Computed values

[r2SCAN meta-GGA] NdCuIn3 (I4mm, tetragonal): net magnetic moment μ = 0.7 μB/atom
[DFT (PBEsol)] Ca2PdAu3In2 (P3m1, trigonal): V/N = 21 Å3/atom
[r2SCAN+SOC] Sc5Ga4 (C2/m): calculated energy band gap = 0.0 eV
[DFT-LDA] Nb4Ag3 (P6/mmm, hexagonal), constrained to the Nb4Cu3 lattice: D(E) averaged from about 0.2 eV below to about 0.2 eV above E_F = 0.826 states/eV per atom